Compound	System	Theory	Remark	Molecular adsorption energy (negative if bound) [eV]
a-SiO2 (4.1 OH/nm²)	(cyclopentadienyl)tris(dimethylamido)hafnium adsorbed on a full inhibitor layer of HCOOH (bound by HCOOH + OH* → CHO2* + H2O; 4.1 per nm²), 1.45 nm² cell	HSE06-D3(BJ)//r2SCAN+rVV10	not checked against measurements; one patch of a glass that a learned potential made; the slab has a lower form	-0.69